At the r2SCAN-L level, a neutral indium-on-palladium antisite defect (site 4 of 4) in Mg2Pd9In in P4/mmm, tetragonal (24 atoms/cell) shows a density of states within about 0.4 eV of the Fermi level of 0.674 states/eV per atom.
At the hybrid DFT (HSE06) level, a neutral N-on-Ru antisite (next to 2 C and 1 N) in Mo2Ru2CN in Pm (36-atom cell) shows a density of states within about 0.4 eV of the Fermi level of 0.405 states/eV per atom.
According to r2SCAN+SOC, Au substituting for Zn (10-fold site) in ZrCu2Zn10 in P-1 (1 in 20) (remark: doubtful: it includes the strain energy of another functional's geometry) has a substitution energy of -0.22 eV.
According to hybrid DFT (HSE06), a film with its surfaces parallel to the (100) planes of CaZnGa3 (~8 Å thick) has a work function of 4.03 eV.
According to DFT (r2SCAN), K3Ag3SbAs in R3m, rhombohedral has a volume of 29.4 Å³/atom.
At the DFT (r2SCAN) level, Ca3Pd2Ag7 in R-3m, rhombohedral shows a lattice constant a of 5.548 Å and a lattice constant c of 27.70 Å.
At the hybrid DFT (HSE06) level, Sr6Te3S2Se in C2 shows a formation energy of -2.08 eV/atom.
According to OFR2, ZrTa3C4 in I4/mmm, tetragonal has a density of states within about 0.4 eV of the Fermi level of 0.301 states/eV per atom.
According to hybrid DFT (HSE06), a neutral carbon interstitial in Nb3Mo13 in Amm2, orthorhombic (32 atoms/cell) has a density of states within about 0.4 eV of the Fermi level of 0.435 states/eV per atom.
At the MS-B86bl level, rhodium replacing niobium in 2H-NbS2 in P63/mmc, hexagonal (sublattice concentration 1/8) (remark: doubtful: it includes the strain energy of another functional's geometry) shows a substitution energy of 1.63 eV.
According to rev-vdW-DF2, a neutral antimony-on-tellurium antisite defect in AuSbTe2 in Cmmm, orthorhombic (32 atoms/cell) has a density of states within about 0.4 eV of the Fermi level of 0.503 states/eV per atom.
At the DFT (LDA) level, platinum replacing palladium (next to 2 Al, 7 Pd and 4 Sc) in Sc2Pd5Al in Pbam, orthorhombic (sublattice concentration 1/20) shows a density of states within about 0.4 eV of the Fermi level of 0.530 states/eV per atom.
According to HSE06+D3, a sheet of ZrSSe in Pmn21 (1 layer) has an ionization energy of 6.52 eV.
According to PET-OMAD-S (machine-learned potential), the (010) surface of Ba2In2Bi2P in C2/m (6.5 Å film) has a surface energy of 0.59 J/m2.
At the DFT (r2SCAN) level, silicon replacing aluminum (site 2 of 6) in AgCu3Al6 in P3m1, trigonal (sublattice concentration 1/18) shows a density of states within about 0.4 eV of the Fermi level of 0.263 states/eV per atom.
At the DFT (LDA) level, the (100) surface of Cs2Rb2OAt2 in I4/mmm, tetragonal (film thickness 11.3 Å) shows an electron affinity of 2.35 eV.
According to DFT (r2SCAN), bromine replacing selenium in Hg2Zn2S3Se in Cm, monoclinic (sublattice concentration 1/4) has a substitution energy of 0.69 eV.
According to DFT (LDA), a neutral Br vacancy in Ag2HgBr2I2 in P2 (28-atom cell) (remark: doubtful: the moment doesn't fit the electron count, so bands are partly filled on this k-mesh) has a net spin moment of the cell of 0.582 μB and a largest spin moment on one atom of 0.117 μB.
According to DFT (r2SCAN), nickel replacing platinum in TiIrPt2 in P4/mmm, tetragonal (sublattice concentration 1/16) has a substitution energy of 0.51 eV.
At the r2SCAN+rVV10 level, Ni4Cu3 in I4/mmm, tetragonal shows a density of states within about 0.4 eV of the Fermi level of 0.854 states/eV per atom, a spin polarisation near the Fermi level of -64.28 % and a largest spin moment on one atom of 0.683 μB.
According to MACE-MPA-0 (machine-learned potential), KScSeS in C2/m has an elastic Debye temperature of 324.4 K.
According to DFT (LDA), Sc4P3Se in Pm-3m, cubic has a theoretical band gap of 0.00 eV.
At the mBEEF level, the (110) surface of Y2CuGa in P4/mmm, tetragonal (film thickness 4.9 Å) shows a theoretical band gap of 0.00 eV.
According to DFT (PBEsol), Al3AsP2 in Cc, monoclinic (remark: doubtful) has a mean electron effective mass of 0.31 m_e.